amorphous SiO2 with 4.1 OH/nm², band of the bend of OH bonded to Si (mixed with the rock of CH3 bonded to C; rock of CH2 bonded to C and N; the higher in wavenumber of 2 such; 2 modes per cell) at the reacting site after the step O-H* + SiMe3(NEt2) → O-SiMe2(NEt2)* + CH4, 1.5 nm² cell
functional: r2SCAN+rVV10
remark: not checked against measurements; one small patch, and a learned potential made the glass; the product may have lower forms
infrared band strength per cell for out-of-plane polarisation: 41 km/mol